DFT results

* β-quartz SiO<sub>2</sub>, -1.2% biaxial strain in the (0001) plane: non-SCC DFTB (tight binding) strain energy per atom 1.606 meV/atom, average in-plane stress (tensile positive) -1.645 GPa
* CuZn<sub>2</sub>GaSe<sub>4</sub> (R3m), +2% biaxial strain in the (0001) plane: DFT-LDA mean density of states in a window of roughly ±0.2 eV centred on E<sub>F</sub> 0.245 states/eV per atom, strain energy per atom 7.054 meV/atom, average in-plane stress (tensile positive) 2.522 GPa
* BaPd<sub>2</sub>PAs (P4mm), +4.5% shear strain between [001] and [100]: BLYP mean density of states in a window of roughly ±0.2 eV centred on E<sub>F</sub> 0.306 states/eV per atom, strain energy per atom 2.583 meV/atom, shear stress τ 0.703 GPa
* LaNdBi2 (R-3m), +3% biaxial strain in the (0001) plane: PET-OMat-S (machine-learned potential) V/N 36.6 Å³/atom
* YGaAl2N4 (P-42m): DFT-LDA calculated E<sub>gap</sub> 2.00 eV
* CuGaI<sub>4</sub> (P2/m): r²SCAN+D4 calculated E<sub>gap</sub> 0.00 eV
* PtPdCl<sub>8</sub> (Imm2): RPBE compression modulus 22 GPa
* NiRu (P4/mmm): GGA-PBEsol mean density of states in a window of roughly ±0.2 eV centred on E<sub>F</sub> 1.356 states/eV per atom, ⟨v<sub>F</sub>⟩ 3.748 10⁵ m/s, G<sub>VRH</sub> 132.2 GPa, aggregate Young's modulus Y (VRH) 343.6 GPa, C<sub>11</sub> 437.2 GPa, C<sub>12</sub> 212.8 GPa
* BaSeS (Cc): r²SCAN compression modulus 35 GPa
* beta-Li<sub>3</sub>VO<sub>4</sub>, +1.5% biaxial strain in the (001) plane, other dimensions held: GGA-PBEsol nearest-neighbor distance averaged over all atoms 1.814 angstrom, shortest V–X distance (X in the first shell) 1.715 angstrom, maximum distance from V to its first-shell neighbors 1.724 angstrom
* B1 PbTe, -1.5% uniaxial strain along [111]: CHGNet 0.3.0 (machine-learned potential) lowest q = 0 optical phonon frequency ν<sub>opt</sub> (minus sign if imaginary) 25.04 cm⁻¹
* TaPI (P3m1): PBE+D3(BJ) E − E(P-6m2 order, 30% unlike pairs) -142.6 meV/atom
* CuInSn<sub>2</sub>O<sub>6</sub> (R3): r²SCAN (remark: doubtful: it includes the strain energy of another functional's geometry) formation energy from the elements -1.53 eV atom⁻¹
* Pb<sub>2</sub>CrWTe<sub>6</sub>, 2D slab: r²SCAN highest spin moment of any atom 2.768 Bohr magnetons
* PtIrGe<sub>2</sub> (Pmc2<sub>1</sub>), +1.6% biaxial strain in the (001) plane: GGA-PBEsol V/N 16.1 Å³/atom
* ordered Ir<sub>2</sub>Ge<sub>0.5</sub>Si<sub>0.5</sub> (R-3m): GGA-PBEsol formation energy from the elements -0.23 eV atom⁻¹